DFT results

compound; space group; case; functional; remark; result
cubic As4Ga3In(310) surface; P-43m; -; r2SCAN+rVV10; -; surface energy 0.9 J/m²
orthorhombic Ge2MnSe4; Pnma; -; r2SCAN; -; "shear modulus 14 GPa; Young's modulus 37 GPa"
monoclinic HgSe3Sr2; Cc; -; r2SCAN+rVV10; -; volume 29 Å³ per atom
pyrochlore La2O7Sn2(111) surface; -; -; r2SCAN; may be polar; surface energy 1.5 J/m²
tetragonal BaO2; -; Cs incorporated on the Ba sublattice; the study of a defect (r2SCAN, along one configuration coordinate); -; "width of the defect's emission band at half its height, at 300 K 0.80 eV; defect's Huang-Rhys factor 13.8"
hexagonal AlGa3Sr2; P-6m2; -; r2SCAN; -; magnetic moment 0.0 μB per atom
monoclinic Ge4O12TiZr3(010) surface; Pm; -; r2SCAN; -; surface energy 0.7 J/m²
Ba2Ag5Sn3; P4mm; (113) surface; r2SCAN+rVV10; -; surface energy 0.8 J/m²
CaMgP2O7; P-1; -; r2SCAN+U; -; magnetic moment 0.0 μB per atom
Rb2HgSnTe4; I-42m; (100) surface, slab: large; the study of adsorption in HSE06 (starting from r2SCAN+rVV10's structures); -; adsorption energy of CO by HSE06 -0.11 eV
monoclinic Cu2Ga2STe3(30-1) surface; C2; -; r2SCAN+rVV10; -; surface energy 0.6 J/m²
orthorhombic Os2Ta3(310) surface; Cmm2; -; r2SCAN; -; surface energy 3.2 J/m²